With PBEsol, we obtain for In [R-3m] (remark: doubtful: the k-mesh, or the interpolation on it, may be too coarse) a mean distance to the nearest neighbour of 3.158 Å, a lattice constant a of 3.527 Å, a lattice constant c of 7.242 Å and a mean distance from the In site to its 6 nearest neighbours of 3.158 Å.